amorphous In-Ga-Zn oxide (In:Ga:Zn = 1:3:6), Zn atom (bonded to 4 O; 3.88 Å from the defect) at an O vacancy (charge 0; the missing O was bonded to 1 In, 2 Ga and 1 Zn; nearest metals Ga at 1.6 Å, Ga at 1.7 Å, Zn at 1.8 Å, In at 2.8 Å and Ga at 3.2 Å) by HSE06 on r2SCAN geometries (remark: such values missed their lab check; a learned potential made the glass) => ⁶⁷Zn quadrupole coupling C_Q (eQV_zz/h) 23.8 MHz
lone Rh adatom at an A-type step edge on the Rh(111) surface by transition-state theory on RPBE with PBEsol's prefactor (remark: the same calculation in r2SCAN+rVV10 missed its lab check on barriers) => hopping rate per path along the step edge, at its foot, at 25 °C 18 s⁻¹, hopping rate per path along the step edge, at its foot, at 100 °C 3500 s⁻¹, hopping rate per path along the step edge, at its foot, at 250 °C 1.5e+06 s⁻¹, hopping rate per path along the step edge, at its foot, at 400 °C 4.1e+07 s⁻¹